Within diffusion Monte Carlo on cohesion (with LDA's fixed nodes), Cs₅AsS₄F₂ (Amm2, No. 38) is found to have a diffusion Monte Carlo cohesive energy of 3.29 eV/atom. Within DFT-PBEsol, CaNbO₃(100) (Pnma, No. 62) is found to have a work function Φ of 2.92 eV. Li3RhAl4 (I4/mmm) was studied in DFT-r2SCAN, where its heat of formation equals -0.43 eV/atom. CaSb2O6 (Pbcn) was studied in DFT-HSE06, where its net spin moment equals 0.00 μ_B/atom. SiF₄ (I4̄3m, No. 217) was studied in derived from diffusion Monte Carlo on cohesion (with LDA's fixed nodes) and from the RPA on formation and cohesion (on r²SCAN's orbitals), where its cohesive energy missed by the RPA equals 0.27 eV/atom. LiNO3 (R-3c) was studied in r²SCAN+rVV10, where its G-modulus equals 35 GPa and its tensile modulus equals 85 GPa. CdCl₂(0001) (R3̄m, No. 166) was studied in r²SCAN+rVV10, where its ionization potential (IP) equals 8.32 eV. Cu2BeSnTe4 (I-42m) was studied in DFT-r2SCAN, where its net spin moment equals 0.00 μ_B/atom.